DFT results

reaction MoHCp(CO)3(g) + 10/3 O3(g) → Mo(s) + 5 CO2(g) + 3 CO(g) + 3 H2(g)
functional: ωB97M-V with measured sublimation enthalpies
remark: this method missed its lab check
ΔH_rxn(298 K): -26.51 eV

reaction Ru(EtCp)(dmpd)(g) + 28 H2O(g) → Ru(s) + 14 CO2(g) + 38 H2(g), dmpd: 2,4-dimethylpentadienyl
functional: ωB97M(2) with measured sublimation enthalpies
remark: the same calculation in ωB97M-V missed its lab check
ΔH_rxn(298 K): 11.98 eV

reaction 1/2 [RhCl(PF3)2]2(g) + 1/6 (CH3)2NNH2(g) → Rh(s) + 2 PF3(g) + 1/3 HCN(g) + HCl(g)
functional: CCSD(T) with measured sublimation enthalpies
ΔH_rxn(298 K): 1.24 eV